DFT results

wurtzite GaN (P63mc), Be on Ga's site next to Mn on Ga's site, charge +1, spin 1, about Cs symmetry, nucleus: Ga with 4 N at 1.93 to 2.03 Å, 3.22 Å from the atom with the most spin, mean of 2 alike by PBEsol on HSE06 geometries -> nuclear quadrupole coupling constant (NQCC) of gallium-69 21.8 MHz, spin-up minus spin-down electron count in the atom's Voronoi cell 0.008 electrons
α-cristobalite SiO₂(101) terminated by 4.9 non-geminal single silanol groups per nm², reaction O-H* + VO(OiPr)3 → O-V(OH)(OiPr)3* (addition across a double bond), cell cross-section 1.63 nm² parallel to the surface by transition-state theory on r2SCAN+rVV10 (remark: not checked against measurements) -> log k (base 10, s⁻¹) referenced to the adsorbed state, T = 100 °C -0.3, log k (base 10, s⁻¹) referenced to the adsorbed state, T = 200 °C 2.4, log k (base 10, s⁻¹) referenced to the adsorbed state, T = 300 °C 4.1, log k (base 10, s⁻¹) referenced to the adsorbed state, T = 400 °C 5.3
α-AlF₃(01-12) decorated with a single added AlF₃ unit, reaction Al(THF)2* + 3 F* → AlF3(THF)2(g) at the added Al atom (originally bonded to 5 F), simulation cell with a 1.92 nm² cross-section parallel to the surface by HSE06-D3(BJ)//r2SCAN+rVV10 (remark: not checked against measurements; a state may be metastable) -> energy change on desorption of the etch product 3.40 eV
Al (aluminum) (Fm-3m, No. 225), Co-N pair (Co on Al's site and interstitial N), cell with 108 lattice sites, defect–defect distance 4.30 Å, 1 bridging host atom, N 4-fold coordinated to Al by PBEsol on rescaled r2SCAN geometries (remark: not checked against measurements; may not be converged with the k-mesh) -> binding energy (positive for attraction) 0.023 eV
Si(001)/SiO₂ interface, Si dangling bond (backed by three Si, a centre of the Pb family) near the interface, 0.9 Å into the Si from interface 1, total charge 0, reaction: Si• + H2 → Si-H + H by RPBE (remark: one path at one site in one model; the same calculation in HSE06 missed its lab check) -> reaction energy ΔE_r with non-interacting reactants and non-interacting products 1.23 eV
the gas-phase abstraction Ta((CH3)3CN)(N(CH3)2)3 + OH → Ta((CH3)3CN)(CH3NCH2)(N(CH3)2)2 + H2O by PW6B95-D3(BJ)//ωB97X-D3(BJ) (remark: the same calculation in ωB97M-V missed its lab check on transition metals' reaction enthalpies) -> Δ_rH(298 K) -119.1 kJ mol⁻¹
Si–O bond cleavage in Si(OH)₂F-OSiH₃ (a cluster model of SiO₂) by HF in aqueous solution, microsolvated by 4 extra waters, 1 mol/L etchant, associative route by ωB97M-V/SMD//B3LYP-D4 (remark: this method missed its lab check) -> E_elec(RC) rel. to isolated reactants -47.7 kJ mol⁻¹, electronic energy of the first saddle point (Si–F bond formation) measured from the separated reactants -31.8 kJ mol⁻¹, electronic energy of formation of the first intermediate (adduct) from the isolated reactants -60.6 kJ mol⁻¹, electronic energy change from the isolated reactants to transition state 2 (hydrogen transfer) -32.3 kJ mol⁻¹, ΔE_elec of INT2 (adduct) vs. separated reactants -40.3 kJ mol⁻¹, third-step (Si–O bond scission) transition-state electronic energy relative to the reactants at infinite separation -36.9 kJ mol⁻¹
β-gallium oxide, defect pair of a Si atom occupying a Ga lattice site and a Li atom occupying a Ga lattice site (SiGa–LiGa), charge 0, spin 1/2, on the Ga site with 4 O at a mean 1.84 Å and the Ga site with 4 O at a mean 1.84 Å, about C1 symmetry, nucleus: O with 2 Ga at 1.89 to 2.01 Å and 1 Li at 1.99 Å, with the most spin by DFT-HSE06 -> oxygen-17 hyperfine interaction tensor eigenvalue closest to zero 67.9 MHz, intermediate-magnitude principal value of the ¹⁷O hyperfine tensor 70.4 MHz, ¹⁷O principal hyperfine coupling constant (largest in magnitude) -313 MHz, core-polarisation term of the isotropic ¹⁷O HFCC 109 MHz
amorphous Si₃N₄ with surface NH₂ (4.3 nm⁻²) and NH (4.3 nm⁻²), band of the bend of NH bonded to two Si (mixed with the antisymmetric Si-N stretch of NH bonded to two Si; the 2nd highest in wavenumber of 3 such; 3 modes per cell), cell covering 1.2 square nanometres by DFT-PBEsol (remark: not checked against measurements; one small patch, and a learned potential made the glass) -> per-cell infrared absorption intensity for light polarized normal to the surface 28 km/mol
bare Si0.5Ge0.5(100), with buckled dimers (p(2×2)), O atom (bonded to O, and to Ge of the surface) of intact adsorbed O2, coverage 0.82 per nm² by HSE06 ΔSCF on r2SCAN+rVV10 geometries (remark: one random arrangement of the alloy; at best metastable, as a reacted form is lower; less sure, as electrons probably drifted into a level that the hole pulls down) -> O 1s BE (vs. E_vac of the adsorbate-free surface, one-point calibration to experiment) 536.00 eV
a (001) superlattice of anatase TiO2 and GeO2, 5 and 1 cation planes in turn, stress-free, space group I-4m2 by r2SCAN+rVV10 (remark: not checked against measurements) -> Ge effective coordination number 6, largest germanium shift from the ideal position 0.00 Å, largest oxygen shift from the ideal position 0.11 Å
the reaction CH2CH(CH2)O* + O* → CH2CH(CH)O* + OH* on Rh(100) by r2SCAN+rVV10//rev-vdW-DF2 (remark: the same calculation in rev-vdW-DF2 missed its lab check) -> E_act vs. separately adsorbed reactants 1.20 eV